the Σ3 (11-1)/(-1-15)[1-10] asymmetric tilt grain boundary in rock-salt TiN / PBEsol (remark: not checked against measurements; a lower structure may exist) / grain boundary energy per unit area: 2.675 J m-2
substrate-free Hf0.5Zr0.5O2 film with a thickness of 6 cation layers, cut parallel to the (010) plane of the polar Pca21 crystal, polar axis c, Hf and Zr in alternate planes, with 4 H2O taken up on each face per 27 Å² cell / r2SCAN+rVV10 (remark: not checked against measurements) / mean q_Bader of H2O at the surface (cation coordination number 0): 0.00 e
the gas-phase reaction Ta(iPr)F4 → TaF4 + iPr / a collision-limit estimate on r2SCAN-D4//PBE0-D3(BJ) (remark: not checked against measurements) / log10 of an upper bound on the high-pressure rate constant in s⁻¹ at 200 °C: -7.7 / log10 of an upper bound on the high-pressure rate constant in s⁻¹ at 300 °C: -3.0 / log10 of an upper bound on the high-pressure rate constant in s⁻¹ at 400 °C: 0.3
Si(111) with one H bonded to every outermost Si atom, etch step (*Si)SiHCl2 + H(g) → *Si• + SiH2Cl2(g) (H• breaking the last Si-Si back bond), 1.15 nm² cell / HSE06-D3(BJ)//r2SCAN+rVV10 (remark: not checked against measurements) / ΔE_rxn (separated reactants → separated products): -0.67 eV / E(adsorbed products) − E(separated reactants): -1.10 eV / desorption energy of the product molecule: 0.43 eV
polar Pca2₁ phase of ZrO2 with 12.5 cat.% Lu and 12.5 cat.% Nb, stress-free, one quasi-random Zr24Lu4Nb4O64 cell / HSE06 (remark: not checked against measurements) / bulk modulus (Voigt–Reuss–Hill average): 171 GPa / G_VRH: 98 GPa
cubic GaAs, substitutional B on the As site, charge -2, atom: As with 4 Ga at 2.45 to 2.53 Å, 3.9 Å from the defect / r2SCAN ΔSCF (remark: such values missed their lab check; one k-point can split like atoms by about 0.3 eV) / As 3d BE shift vs. pristine crystal: -0.57 eV / initial-state component of the arsenic 3d XPS chemical shift, referenced to the defect-free host: -0.55 eV / final-state relaxation contribution to the As 3d BE shift from the perfect-lattice value: -0.02 eV
clean Ru(0001), tricarbonyl(trimethylenemethane)ruthenium adsorbed on a full inhibitor layer of 3-hexyne (bound by hexyne → C6H9* + ½ H2; 3.2 per nm²), less one molecule per cell,, 1.57 nm² cell, gas at 10 Pa / transition-state theory on optB88-vdW//r2SCAN+rVV10 (remark: not checked against measurements; with estimated vibrations) / lg θeq for molecular adsorption at 250 °C, with no reactions considered: -8.6
neutral Al atom interacting with a neutral Sb atom in vacuum, lowest electronic state found, head-on collision, by centre-of-mass energy / scalar-relativistic Hartree-Fock (remark: not checked against measurements) / minimum approach distance at an energy of 1 eV: 2.103 Å / minimum approach distance at an energy of 3 eV: 1.933 Å / minimum approach distance at an energy of 10 eV: 1.649 Å / minimum approach distance at an energy of 30 eV: 1.343 Å / minimum approach distance at an energy of 100 eV: 1.028 Å / minimum approach distance at an energy of 300 eV: 0.790 Å
Nb at the Σ17 (530)[001] STGB in bcc Mo, one solute atom per 0.87 nm² / r2SCAN (remark: this method missed its lab check) / segregation energy at the most stable site, relative to a substitutional site in bulk Mo (negative = favorable segregation): -0.21 eV
an extra Mo atom in hydrogenated amorphous silicon carbide (SiC:H) with 42% H, charge +1, mean over cells' lowest sites / r2SCAN (remark: the glass is a bond-switching model) / spin moment of the whole cell (N↑ − N↓): 1 Bohr magnetons
zinc blende AlSb, substitutional H on the Sb site, charge -2, H relaxed off the site, like an interstitial beside a vacancy / HSE06 (remark: from a small supercell, whose images affect the defect strongly; rough, as an atom is too loosely held to be harmonic) / H–Al bond-stretching force constant (closest Al atom among the neighbours of H and of its original site): 6.6 eV/Å² / H–Al stretching force constant for the 2nd nearest Al atom among the neighbors of H and of its initial site: 1.4 eV/Å² / longitudinal spring constant between hydrogen and its 3rd through 4th nearest aluminum atoms among the neighbors of its relaxed and initial positions: 0.1 eV/Å² / H–Sb stretching force constant for the 2 nearest Sb atoms among the neighbors of H and of its initial site: 0.6 eV/Å²
gaseous OsF6⁻, quartet, anion of: osmium hexafluoride / ωB97X-D3(BJ) / Hirshfeld charge of the osmium atom: 0.64 e / Hirshfeld charge per F atom: -0.27 e / net Hirshfeld spin population at the Os site: 2.23 / spin population (Hirshfeld) of each fluorine atom: 0.13
reaction WO2H2(g) + e⁻ → W(O)H2⁺(g) + O⁻(g) + e⁻ / CCSD(T)//ωB97X-D3(BJ) (remark: not checked against measurements; some of this molecule's thresholds have a large triples correction) / thermochemical threshold at 0 K: 14.44 eV
RuAl (110) surface, bare before adsorption, with 1.0 × 10¹⁴ I atoms/cm² adsorbed, 1.00 nm² cell / r2SCAN+rVV10 (remark: from a provisional projection; its electronic state is in doubt; r2SCAN+rVV10's magnetism here may be an artefact) / average ICOHP of the I-Ru bonds for added I coordinated to 2 Ru: -1.87 eV / mean ICOBI per I–Ru bond, added I with 2 Ru neighbors: 0.35
Al3Ni in Pnma, no. 62, Al on the Ni site / r2SCAN + dilute-defect thermodynamics (remark: not checked against measurements) / low-temperature effective formation energy at exact stoichiometry: 1.68 eV
reaction IrH(PF3)4(g) + Al(CH3)3(g) → IrAl(s) + 4 PF3(g) + C2H6(g) + CH4(g) / r2SCAN+rVV10//rev-vdW-DF2 (remark: this method missed its lab check, putting depositions too far uphill) / ZPE-uncorrected reaction energy (electronic energies only): -0.37 eV / ΔG_rxn (200 °C, each gas at 1 bar): -3.03 eV / ΔG_rxn (300 °C, each gas at 1 bar): -3.55 eV / ΔG_rxn (400 °C, each gas at 1 bar): -4.06 eV
amorphous gallium zinc oxide (Ga:Zn = 1:2 in atomic ratio) with interstitial hydrogen / HISS (remark: a learned potential made the glass; not checked against measurements) / σ(Em,min) over sites, proton hop to another O, q = +1: 0.24 eV
substrate-free ZrO2 film with a thickness of 5 cation layers, cut parallel to the (111) plane of the polar Pca21 crystal, polar axis c, 1×2 cell, with 1 × (F⁻ added on the positive face and O replaced by F on the negative face) per 92 Å² cell / r2SCAN+rVV10 (remark: not checked against measurements) / layer-averaged cation Bader charge (cation layer 1, numbered from the positive face of the polarisation): 2.66 e / layer-averaged cation Bader charge (cation layer 2, numbered from the positive face of the polarisation): 2.68 e / layer-averaged cation Bader charge (cation layer 3, numbered from the positive face of the polarisation): 2.68 e / layer-averaged cation Bader charge (cation layer 4, numbered from the positive face of the polarisation): 2.69 e / layer-averaged cation Bader charge (cation layer 5, numbered from the positive face of the polarisation): 2.66 e
Al3Nb in I4/mmm, randomly placed Nb vacancies, D022 structure, 6.2 per 100 lattice sites, or 25% of the Nb sites / PBEsol / root-mean-square displacement of atoms from their ideal lattice positions: 0.08 Å / largest principal strain against the perfect crystal at equal volume (in any cell, uncertain by up to 2 points): 0.1 %
gas-phase reaction SiF3(OiPr) → SiHF3 + Me2CO / transition-state theory on PBE0-D3(BJ) (remark: not checked against measurements) / decadic logarithm of k∞ in s⁻¹ at a temperature of 200 °C: -17.9 / decadic logarithm of k∞ in s⁻¹ at a temperature of 300 °C: -12.5 / decadic logarithm of k∞ in s⁻¹ at a temperature of 400 °C: -8.7
substitutional Al at a Si dangling-bond site back-bonded to three N atoms near the SiO2/Si3N4 interface, 2.0 Å into the amorphous Si3N4 from interface 1 / r2SCAN (remark: one site in one model; one charge is only metastable; the glass itself may hold the carrier; a nearby site is lower; a lower state of another sort isn't counted; the same calculation in HSE06 missed its lab check) / (-1/-2) charge transition level above the a-Si3N4 VBM: 3.64 eV
amorphous HfO2 with 6.7 OH/nm², tetrakis(dimethylamido)hafnium adsorbed on a full inhibitor layer of methanethiol (bound by MeSH + OH* → CH3S* + H2O; 3.3 per nm²), less one molecule per cell,, 1.19 nm² cell, gas at 10 Pa / transition-state theory on r2SCAN+rVV10 (remark: not checked against measurements; one patch of a glass that a learned potential made; with estimated vibrations) / lg θeq for molecular adsorption at 250 °C, with no reactions considered: -4.1
the gas-phase ion-pair formation e⁻ + Sn(tBu)(NMe2)2 → Sn(tBu)(NMe2)⁺ + NMe2⁻ + e⁻ / B2GP-PLYP-D3(BJ)//ωB97X-D3(BJ) (remark: not checked against measurements) / thermochemical threshold at 0 K: 7.63 eV
formation of 2 NH2* from N2H4* on Rh(111) with acac preadsorbed at an areal density of 1.3 nm⁻², 1.57 nm² cell, acac: acetylacetonate / rev-vdW-DF2 (remark: not checked against measurements) / surface reaction energy ΔE, each adsorbate in its own cell: -1.12 eV
a-In–Ga–Zn–O with cation ratio In:Ga:Zn = 1:1:4, O atom (bonded to 1 Ga and 3 Zn; 2.84 Å from the defect) at interstitial H (charge -1; as a hydroxyl; nearest metals Zn at 2.2 Å, Zn at 2.7 Å, In at 2.7 Å, Zn at 2.7 Å and Zn at 2.8 Å) / HSE06 on r2SCAN geometries (remark: such values missed their lab check; a learned potential made the glass; it may ionize in a larger cell; metals trap two of the electrons, and in HSE06 such forms are almost never as stable as charge +1) / ¹⁷O quadrupole coupling C_Q (eQV_zz/h): -3.38 MHz
zincite (ZnO), substitutional Nb on the Zn site, charge +3, no free-carrier scattering, 1e20 defects/cm³ / PBEsol (partly with r2SCAN force constants) + T-matrix and Boltzmann transport (remark: the same calculation in r2SCAN missed its lab check on dopants that give free carriers; the change in the bonds probably reaches beyond the atoms calculated) / mean rate of pure mass-difference scattering of phonons by defects at 1.5 THz: 0.23 ns⁻¹ / mean rate of pure mass-difference scattering of phonons by defects at 2 THz: 1.1 ns⁻¹ / mean rate of pure mass-difference scattering of phonons by defects at 3 THz: 9.2 ns⁻¹ / mean rate of pure mass-difference scattering of phonons by defects at 4 THz: 7.2 ns⁻¹
Zn0.67Mg0.33O in the flat-layer P6_3/mmc-type hexagonal structure (planarity imposed), cation sites 8.33% occupied by Y and 4.17% vacant for charge neutrality, stress-free, one quasi-random Zn26Mg16Y4O48 cell / HSE06 on r2SCAN+rVV10 geometries (remark: not checked against measurements) / highest occupied level relative to that of the wurtzite phase, aligned at the anions: 0.20 eV / ΔEc relative to wurtzite (anion-aligned): 0.11 eV
dissociation of aqueous [RuF(OH)3(H2O)2] into H⁺ and [RuF(OH)4(H2O)]⁻ / PBE0-D3(BJ)/SMD//B3LYP-D4 with 12 explicit outer waters (remark: the same calculation in ωB97M-V/SMD missed its lab check; the method's mean absolute error on like measurements is 2.2 log units; a structure keeps a stray imaginary mode) / dissociation constant (pKa, 25 °C): 4.5
gaseous MnCpF, name: (cyclopentadienyl)fluoromanganese / binary-encounter-Bethe (BEB) theory on Hartree-Fock orbitals with an ωB97M-V threshold (remark: not checked against measurements; its ionization threshold is unsure; Hartree-Fock's electronic state may differ from DFT's) / σ_ion (total, electron impact, 70 eV): 13.9 Å² / σ_ion (total, electron impact, 100 eV): 13.9 Å² / σ_ion (total, electron impact, 200 eV): 11.6 Å² / σ_ion (total, electron impact, 500 eV): 7.19 Å² / σ_ion (total, electron impact, 1000 eV): 4.47 Å²
hydrogenated amorphous silicon carbide (a-SiC:H, 42 at.% H, Si40C44H60 cell), reaction Si-H + HF → Si-F + H2 of one molecule with one Si-H bond, at one 1.49 Å bond picked for a low transition state, with the attacked Si bonded to H at 1.49, C at 1.86, C at 1.90 and C at 1.92 Å, and the leaving H to 1 Si, in the product / r2SCAN+rVV10 (remark: the glass is a bond-switching model) / r(Si_attacked–F_molecule): 1.62 Å
(101)-oriented alpha-cristobalite SiO2 with 4.9 Q3 Si-OH surface sites per nm², band of the rock of SiH2 bonded to I and O (mixed with the twist of SiH2 bonded to I and O; skeletal bend at SiH2 bonded to I and O; one mode per cell) at the reacting site after the step O-H* + SiH2I2 → O-SiH2I* + HI, 1.6 nm² cell / PBEsol (remark: such values missed their lab check in r2SCAN+rVV10; the product may have lower forms) / band position (harmonic approximation): 547 cm⁻¹
ferroelectric LiTaO3, W interstitial / DD-RSH-CAM (remark: a lower state may be missing; spin-orbit coupling matters here, and is left out; less sure for a partly filled d or f shell; this method missed its lab check) / (1+/0) CTL above the VBM: 5.61 eV / (1+/0) CTL below the CBM: 1.01 eV